Simulation summary

r2SCAN meta-GGA gives quadruple perovskite Cu3Mn4O12Tm in Im-3, No. 204 a Curie point with 4f moments omitted of 305 K, a MFA critical temperature neglecting the 4f magnetic moments of 346 K, a θCW without 4f moments of 346 K, an energy span of the magnon dispersion of 90 meV, a spin-wave stiffness constant D of 340 meV Å² and a micromagnetic exchange constant of 7.2 pJ/m.

r2SCAN meta-GGA predicts that alpha-AlO4P has a √⟨u_c²⟩ of Al at 298 K of 0.081 Å, an Al RMS displacement ⊥ c at 298 K of 0.083 Å, a √⟨u_c²⟩ of P at 298 K of 0.080 Å, a P RMS displacement ⊥ c at 298 K of 0.082 Å, a √⟨u_c²⟩ of O at 298 K of 0.111 Å and an O RMS displacement ⊥ c at 298 K of 0.113 Å.

r2SCAN meta-GGA predicts that a v_Sn⁰ center in CaO5Sn2 in P-1, No. 2 (Sn-rich chemical potentials, position 2i, (x, y, z) = (0.37, 0.74, 0.76)) has a defect formation enthalpy ΔHf of 8.78 eV.

r2SCAN+rVV10 with HSE06 band edges gives a PbS(100)/TeO3(10-11) junction (remark: this method missed its lab check) a conduction-band offset (PbS minus TeO3) of 0.71 eV.

r2SCAN meta-GGA predicts that Cl15CoZr6 in Im-3m, No. 229 (at 300 kelvin) has a Γ_4ph as a percentage of Γ_total for heat-carrying phonons of 7 and a wave-like tunneling share of κL in percent of 9.

r2SCAN with HSE06 band edges gives a Ta_Hf center in F13Hf2Na5 in C2/m, No. 12 a transition level ε(0/-1) measured down from the CBM of 1.01 eV.

r2SCAN + SOC predicts that electrons in 15R-SiC in R3m has a thermopower S with 1e+20 carriers/cm³ at 900 K of -226 uV/K.

r2SCAN+rVV10 with HSE06 band edges predicts that 1L-GeBi2Te4/1L-Cu2WS4 has a conduction-band offset (GeBi2Te4 minus Cu2WS4) of -0.945 eV.

r2SCAN with HSE06 band edges gives an Y_Ba center in Ruddlesden–Popper BaIn2La2O7 (in the growth limit that most favours this defect) a defect formation enthalpy with the Fermi energy at midgap of 1.01 eV.

r2SCAN+rVV10 predicts that Au(111)/IrO2(110) has an angle of contact of 79 °.

r2SCAN with HSE06 band edges predicts that a Fe_Ti center in CaO5SiTi in C2/c, No. 15 (in the growth limit that most favours this defect) (remark: further charges may be stable) has an E_form at the VBM (q = +1) of -0.91 eV and an E_form at the VBM (q = 0) of 0.64 eV.

r2SCAN + SOC gives VCr2Pt9 in P4/mmm an orbital magnetic moment of vanadium with spins along c of 0.021 μB, a m_orb(V) for M ∥ [110] of 0.035 μB and a m_orb(Cr) for M ∥ [110] of 0.115 μB.

r2SCAN+rVV10 with HSE06 band edges gives TaS2(0001) deposited on Bi2OS2(001) (remark: this method failed a lab check: a barrier's change between two metals on one substrate) a ΦBn of 0.64 eV and a ΦBp of 0.03 eV.

r2SCAN+rVV10 predicts that MnPu2Rb2Se6 in C2/m, No. 12 has a Rb 4p PDOS per atom integrated over occupied states of 6.0, a normalized first moment of the occupied Rb 4p projected density of states about the VBM of -11.07 eV, a Mn 3d PDOS per atom integrated over occupied states of 5.3, a normalized first moment of the occupied Mn 3d projected density of states about the VBM of -3.01 eV, a Pu 6d PDOS per atom integrated over occupied states of 2.3 and a Pu 5f PDOS per atom integrated over occupied states of 5.1.

r2SCAN meta-GGA gives CrS6Ti2Tl3 in C2/m, No. 12 a bandgap calculated with spin–orbit coupling (SOC) of 0.00 eV.

HSE06 + SOC gives Ba2O2Sb2Se3 in C2/m, No. 12 a Seebeck coefficient at zero doping and 900 K with 1/τ(E) ∝ DOS(E) of 85 uV/K.

r2SCAN+rVV10 predicts that Au2RbSbSe4 in I222, No. 23 has an electric field gradient Vzz at Au of -42.3 ×10²¹ V/m² and a (Vxx − Vyy)/Vzz at the Au site of 0.23.

HSE06 hybrid DFT gives I7Na3Np in Cm, No. 8 a theoretical single-layer band gap of 1.96 eV.

r2SCAN + SOC gives mobile electrons in Cu2O7Sr4 in P21/c, No. 14 (remark: The undoped crystal's own electrons and holes change the coefficient by 10 μV/K or more up to 10¹⁹ per cm³ at 900 K, and the second set's often at heavier doping and lower temperature too. Those values hang on the gap, and on giving electrons and holes the same relaxation time. r2SCAN usually makes a gap too narrow) a peak relaxation-time-normalized power factor at room temperature of 9.8 ×10¹⁰ W/(m K² s), a peak relaxation-time-normalized power factor at 600 K of 10 ×10¹⁰ W/(m K² s) and a peak relaxation-time-normalized power factor at 900 K of 8.5 ×10¹⁰ W/(m K² s).

r2SCAN+rVV10 with dielectric-dependent hybrid r2SCAN band edges gives a BeTe(100)/ZnSnAs2(100) junction, coincidence cell 3 (remark: not checked against measurements) a valence-band offset (BeTe minus ZnSnAs2) of -0.34 eV and a conduction-band offset (BeTe minus ZnSnAs2) of 1.76 eV.

DD-RSH-CAM gives O vacancy in ZnTi(BO3)2 in P21/c (site 4e at 0.06 0.67 0.9) (remark: further charges may be stable) a transition level ε(+2/+1) measured down from the CBM of 2.10 eV and a transition level ε(+1/0) measured down from the CBM of 0.78 eV.

r2SCAN meta-GGA predicts that AuPtSb in C2/m, No. 12 has an electric field gradient Vzz at Pt of -3.13 ×10²¹ V/m², a (Vxx − Vyy)/Vzz at the Pt site of 0.30, an electric field gradient Vzz at Au of -15.0 ×10²¹ V/m², a (Vxx − Vyy)/Vzz at the Au site of 0.26, a magnitude of the Au quadrupole coupling constant of 198 MHz and a highest Au NQR frequency of 100 MHz.

r2SCAN meta-GGA predicts that Cl2MgO8 in P21/c, No. 14 has an O rms displacement from equilibrium along a, ⟨u_a²⟩^(1/2), at 298 K of 0.140 Å, a b-axis RMS displacement of O at 298 K of 0.138 Å and a √⟨u_c²⟩ of O at 298 K of 0.135 Å.

r2SCAN with HSE06 band edges predicts that a Fe_Mg center in MgO3Se in Pnma, No. 62 (in the growth limit that most favours this defect) has an E_form at the VBM (q = +3) of -0.32 eV, an E_form at the VBM (q = +2) of -0.54 eV, an E_form at the VBM (q = +1) of -1.02 eV and an E_form at the VBM (q = 0) of 0.96 eV.